Task: estimate the DFT (r2SCAN) result for Nb₂VW in P4/mmm, No. 123.
Answer: maximum ρλ over the transport axes 12.6 ×10⁻¹⁶ Ω m²

Q: What does DFT (r2SCAN) give for Sc2Ti2C3 in C2/m?
A: The maximum ρλ over the transport axes is 38.5 ×10⁻¹⁶ Ω m² and the spin polarization of the current is -17 %.

Task: estimate the DFT (r2SCAN) result for Sr₂Ir in C2/m, No. 12.
Answer: maximum ρλ over the transport axes 46.1 ×10⁻¹⁶ Ω m²

Task: estimate the DFT (r2SCAN) result for Ta2CuAu in P4mm.
Answer: maximum ρλ over the transport axes 15.7 ×10⁻¹⁶ Ω m²

Q: What does DFT (r2SCAN) give for Y₂NiCu₂ in C2/m, No. 12?
A: The maximum ρλ over the transport axes is 22.0 ×10⁻¹⁶ Ω m².

Q: What does DFT (r2SCAN) give for Ca₂Rh₂Bi in C2/c, No. 15?
A: The maximum ρλ over the transport axes is 60.4 ×10⁻¹⁶ Ω m².

Task: estimate the DFT (r2SCAN) result for CaYPd₄Ga₂ in P6̄m2, No. 187.
Answer: maximum ρλ over the transport axes 20.0 ×10⁻¹⁶ Ω m²

Q: What does DFT (r2SCAN) give for SrAg4Si2 in Cmmm?
A: The maximum ρλ over the transport axes is 15.3 ×10⁻¹⁶ Ω m².

Task: estimate the DFT (r2SCAN) result for CeNi5Sn in P63/mmc.
Answer: maximum ρλ over the transport axes 30.0 ×10⁻¹⁶ Ω m²

Task: estimate the DFT (r2SCAN) result for Sr₆RhAu₃ in P2₁/c, No. 14.
Answer: maximum ρλ over the transport axes 77.5 ×10⁻¹⁶ Ω m²

Q: What does DFT (r2SCAN) give for BaMg₃Sn₃ in P2₁/m, No. 11?
A: The maximum ρλ over the transport axes is 228 ×10⁻¹⁶ Ω m².

Q: What does DFT (r2SCAN) give for TmRh₂Si₂ in I4/mmm, No. 139?
A: The maximum ρλ over the transport axes is 18.8 ×10⁻¹⁶ Ω m².